First-principles data

Calculations on BaSrSiO4 (space group P21/m) with DFT-r2SCAN yield a minimum silicon–oxygen bond distance d_min of 1.64 Å, a minimum strontium–oxygen bond distance d_min of 2.49 Å and a minimum barium–oxygen bond distance d_min of 2.74 Å.
Calculations on Ni7Pd (space group P-6m2, hexagonal) with DFT-r2SCAN yield an absorptive part ε2 of the interband dielectric function averaged from 800 to 2500 nm of 37.